Calculated properties

1. Rb3Cr2Cl7 [No. 139]: r2SCAN+U+rVV10 Cr magnetic moment 3.55 Bohr magnetons